LaLu5ScAlO12 [Cm, monoclinic]; GGA-PBE (remark: doubtful: it includes the strain energy of another functional's geometry); alloy formation enthalpy from the Cm parent compounds LaLu5Al2O12 and LaLu5Sc2O12: 20.48 meV/atom